DFT results

At the HSE06 level, NiAgCu3 (R3m) shows a net moment of 0.21 μB/atom.
According to HSEsol, MoTeS4 (P2/m) has a net moment of 0.33 μB/atom.
At the MS-PBEl level, Fe4Ga3 (I4/mmm) (same cell size and shape as Fe4Al3) shows a net moment of 1.35 μB/atom.
According to BLYP, Ni4Ag4Ge (I4/mmm) has a net moment of 0.09 μB/atom.
According to HSE06, Ni3AuSn2 (P6/mmm) (same cell size and shape as Ni3InSn2) has a net moment of 0.04 μB/atom.
According to rVV10, TiMo2SnS8 (P2/m) has a net moment of 0.11 μB/atom.
At the HLE17 level, FeVF6 (Fm-3m) (remark: not the ground state; doubtful: the cells may be in different spin or electronic states, so their differences needn't come from the stated change) shows a net moment of 0.83 μB/atom.
At the HSE06 level, Ti3Ir2CoAl3 (P-62m) shows a net moment of 0.04 μB/atom.
According to PBEsol+U, InMnGaF6 (P312) ((0001) in-plane biaxial strain of -3%) has a net moment of 0.56 μB/atom.
According to LDA, Ba4MnZn3Ge4 (I-42m) has a net moment of 0.37 μB/atom.
According to r2SCAN, MnCo2Ge (Fm-3m) ((001) in-plane biaxial strain of -1.5%) has a net moment of 1.25 μB/atom. In experiments on unstrained MnCo2Ge (Fm-3m), the saturation moment per atom is 1.28 μB.
According to rev-vdW-DF2, Sc3Co6Cd2In (C2/m) has a net moment of 0.05 μB/atom.
At the MS-PBEl level, MnFeIn2 (P4/mmm) shows a net moment of 1.46 μB/atom.
According to r2SCAN+SOC, FeCoNi2 (P4/mmm) ((001) in-plane biaxial strain of +1%) has a net moment of 1.49 μB/atom.
At the r2SCAN+SOC level, TaNi (P4/mmm) (same cell size and shape as TaPt) shows a net moment of 0.12 μB/atom.
At the HSE06 level, In2MnZnF6 (Fm-3m) shows a net moment of 0.50 μB/atom.
At the HSE06 level, Ti2VW (Fm-3m) shows a net moment of 0.86 μB/atom.
According to r2SCAN, Ba2Co3IrAs4 (C222) has a net moment of 0.20 μB/atom.
According to r2SCAN+D3(BJ), VZrS3Te (P3m1) (on the lattice of HfZrS3Te) has a net moment of 0.20 μB/atom.
At the AM05+SOC level, cubic Mn3Ga (Fm-3m) shows a net moment of 0.01 μB/atom. In experiments on Mn3Ga (cubic D0_3, Fm-3m), the saturation moment per atom is 0.133 μB (film, 300 K, on V-buffered MgO, possible atomic disorder).
According to PBEsol, CoRuAg (I4mm) has a net moment of 0.06 μB/atom.
According to WC, AgErS2 (R-3m) (same cell size and shape as KErS2) has a net moment of 0.74 μB/atom.
At the TM level, CuSiO3 (Pmma) (remark: not the ground state) shows a net moment of 0.20 μB/atom.
According to PBEsol, Ta2Fe2MoNi (C2/m) has a net moment of 0.13 μB/atom.